Simulation summary

crystal  case  theory  remark  result
dehydrated amorphous SiO2 surface exposing strained silicon atoms and bearing 1.4 free OH groups per square nanometer  C atom (in C2H5; bonded to 3 H and C) of reacted AlEt3 (split into C4H10Al (on O) and C2H5 (on Si)), coverage = 0.69/nm2  r2SCAN ΔSCF on r2SCAN+rVV10 geometries  its lab check passed, but had no case like this; one small patch, and a learned potential made the glass; the surface is metastable, as it has a lower form; other products may be lower  C 1s core-level binding energy (CLBE, from the surface's pre-adsorption vacuum level, aligned to one measured peak) 290.63 eV
hydroxylated α-Al2O3(0001), with 15.3 bridging OH per nm²  C atom (in C6H18N3Zr; bonded to 3 H and N; one of 6 alike) of the adsorbed product of the step O-H* + Zr(NMe2)4 → O-Zr(NMe2)3* + HNMe2, coverage 0.73 per nm²  PBEsol ΔSCF on r2SCAN+rVV10 geometries  its lab check passed, but had no case like this; the product may have lower forms  C 1s core-level binding energy (CLBE, from the surface's pre-adsorption vacuum level, aligned to one measured peak) 289.39 eV
bare Ru(0001) surface  C atom (in C8H10ORu; bonded to 3 H and C) of reacted RuCpEt(CO)2 (split into C8H10ORu (on Ru) and CO (on Ru)), coverage = 0.99/nm2  RPBE ΔSCF on r2SCAN+rVV10 geometries  its lab check passed, but had no case like this; other products may be lower  C 1s core-electron binding energy (CEBE) from E_F on a scale anchored to one measured line 284.43 eV